First-principles data

We ran DFT (r2SCAN) on an In atom (bonded to 5 O and 1 H; to 6 O without the defect; 1.92 Å from the defect) at an O vacancy holding one H (charge +1; as H on metal; the missing O was bonded to 1 In, 1 Ga and 2 Zn; nearest metals Zn at 2.1 Å, Ga at 2.1 Å, In at 2.1 Å, Zn at 2.3 Å and Zn at 3.3 Å) in amorphous InGaZnO4 (remark: not checked against measurements; a learned potential made the glass; without the cell's charged background, about 0.2 eV higher per unit of positive charge; with the core hole its sign may differ) and found that its initial-state contribution to the In 1s binding energy shift from the average over In atoms in the defect-free film is -0.08 eV and its initial-state In 1s core-level binding energy shift relative to the same atom in the defect-free structure is 0.22 eV.